First-principles data

crystal; case; theory; result
gaseous ReS⁻; quintet, anion of: rhenium monosulfide; ωB97X-D3(BJ); "Re Hirshfeld charge -0.43 e; S Hirshfeld charge -0.57 e; Hirshfeld ρs(Re) 3.72; Hirshfeld ρs(S) 0.28"
gaseous ReO3Cl⁺; doublet, cation of: chlorotrioxorhenium; ωB97X-D3(BJ); "Re Hirshfeld charge 1.04 e; lowest net atomic charge on O from Hirshfeld population analysis -0.10 e; highest net charge on an individual oxygen atom from Hirshfeld population analysis 0.02 e; Cl Hirshfeld charge 0.14 e; Hirshfeld ρs(Re) -0.07; lowest integrated spin density on a single O atom (Hirshfeld partitioning) 0.10"
gaseous Re(NMe2); name: (dimethylamido)rhenium; ωB97X-D3(BJ); "Re Hirshfeld charge 0.08 e; Hirshfeld partial charge of the N(CH3)2 ligand -0.08 e; Hirshfeld ρs(Re) 3.75; Hirshfeld ρ_spin(NMe₂) 0.25"
gaseous ReCl3⁺; quartet, cation of: rhenium trichloride; ωB97X-D3(BJ); "Re Hirshfeld charge 0.69 e; Hirshfeld charge q(Cl) per atom 0.10 e; Hirshfeld ρs(Re) 2.52; Hirshfeld atomic spin population of each Cl 0.16"